Within r2SCAN, the (10-11) surface of Cs3Hf3Ge3TaO16 [R3m] is found to have a surface energy σ of 0.70 J/m2.
a (104)-oriented Cu2S surface [P4_32_12] was studied in r2SCAN, where its surface energy σ equals 0.48 J/m2.